Computed values

monoclinic Ba2SrTi3O9 (space group Pm), neutral O vacancy (site 1 of 9), 30-atom simulation cell, with respect to the elemental phases by r2SCAN+D3(BJ)-ATM (remark: doubtful: it includes the strain energy of another functional's geometry) → formation energy 5.97 eV
trigonal ordered Mg0.5Zn0.5Se (space group P3m1), neutral Mg vacancy (site 2 of 3), 36-atom simulation cell, with respect to the elemental phases by vdW-DF (remark: doubtful: it includes the strain energy of another functional's geometry) → formation energy 4.81 eV
rhombohedral Hf3Si3N8 (space group R3), neutral Cu interstitial, 28-atom simulation cell, with respect to the elemental phases by DFT (LDA) (remark: doubtful: it includes the strain energy of another functional's geometry) → formation energy 3.14 eV
tetragonal CsMn2P2 (space group I4/mmm), neutral Mn vacancy, 25-atom simulation cell, with respect to the elemental phases by DFT (LDA) (remark: doubtful: it includes the strain energy of another functional's geometry) → formation energy 1.62 eV
orthorhombic In5AlSb6 (space group Pmm2), neutral In vacancy (site 2 of 3), 24-atom simulation cell, with respect to the elemental phases by r2SCAN+rVV10 (remark: doubtful: it includes the strain energy of another functional's geometry) → formation energy 2.72 eV
famatinite-type Cu3SbSe4, neutral Cu antisite on the Sb site, 32-atom simulation cell, with respect to the elemental phases by DFT-PBEsol → formation energy 0.40 eV
tetragonal WSi2, neutral W vacancy, in the tungsten-rich limit, using a cell of 27 atoms by PET-OMat-S (machine-learned potential) → formation energy 3.44 eV
tetragonal B2AsSb (space group P-4m2), neutral O interstitial, 32-atom simulation cell, with respect to the elemental phases by DFT (r2SCAN) (remark: doubtful: it includes the strain energy of another functional's geometry) → formation energy -1.15 eV
orthorhombic InAl2P2As (space group Imm2), neutral As vacancy, 30-atom simulation cell, with respect to the elemental phases by DFT-PBEsol → formation energy 2.74 eV
rhombohedral Hf3ZrCN3 (space group R3m), neutral N vacancy (site 1 of 3), 32-atom simulation cell, with respect to the elemental phases by PET-OMat-S (machine-learned potential) → formation energy 3.66 eV
cubic MnCr2S4 (space group Fd-3m), neutral Cr antisite on the Mn site, 28-atom simulation cell, with respect to the elemental phases by DFT-PBEsol → formation energy 0.75 eV
AlCu (space group C2/m), neutral Cu-on-Al antisite, 36-atom cell, Al-rich by SevenNet-l3i5 (machine-learned potential) → formation energy -0.25 eV